DFT results

underdense amorphous InGaZnO<sub>4</sub> of density 4.75 g/cm³, O atom (bonded to 1 In, 1 Ga and 1 Zn; 3.71 Å from the defect) at an O vacancy (charge +2; the missing O was bonded to 2 In and 1 Ga; nearest metals Ga at 1.7 Å, In at 2.5 Å, In at 2.7 Å, Zn at 3.1 Å and In at 3.4 Å); r²SCAN (remark: not checked against measurements; a learned potential made the glass; without the cell's charged background, about 0.2 eV higher per unit of positive charge; with the core hole its sign may differ); initial-state O 1s binding-energy shift (relative to its element's mean in the defect-free film) 0.12 eV; initial-state O 1s binding-energy shift (relative to the same atom without the defect) -0.14 eV